Computed values

Compound, Symmetry, System, Theory, Calculated direct band gap [eV], lab value
ZnTiO3, "P-1, No. 2", biaxially strained by +1% in the (001) plane, HSEsol, 4.937, unstrained ZnTiO3 (R-3): band gap 3.06 eV